{"formula": "ordered W0.4Mo0.6S1.8Se0.2", "case": "N substitutional on S (site 8 of 9) in a sheet, doped with 5.56% nitrogen", "xc": "GGA-PBEsol", "remark": "doubtful", "work function φ [eV]": 5.44}
{"formula": "potassium lithium lutetium antimonide KLi2LuSb2", "sg": "P-3m1", "case": "Ti substitutional on Lu, 1/4 substitution", "xc": "rMS-RPBEl", "remark": "doubtful: the moment doesn't fit the electron count, so bands are partly filled on this k-mesh", "calculated widest gap in the density of states around E_F [eV]": 0.396, "calculated energy gap between occupied and unoccupied states [eV]": 0.000}
{"formula": "Te3Se8IO3", "sg": "P1", "case": "middle dopant–dopant configuration", "xc": "GGA-PBEsol", "remark": "doubtful: the reference from which the result counts may be unsound", "pair binding energy (negative = bound) [eV]": -0.822}
{"formula": "AgBiSF2", "sg": "Cmcm", "xc": "r²SCAN+D3(BJ)", "atomic volume [Å³ per atom]": 19.2}